Crystal  Symmetry  Functional  Shear modulus [GPa]  E-modulus [GPa]
Bi1 In1 S1  C2/m, no. 12  r2SCAN+rVV10  10  25
Ca7 Mn1 O48 Ru16  P-31m, no. 162  DFT-r2SCAN  49  128
PdZnIn  Cmcm  r2SCAN+rVV10  41  110
Ag3 Cs1 Er2 Te5  Cmcm, no. 63  r2SCAN+rVV10  20  51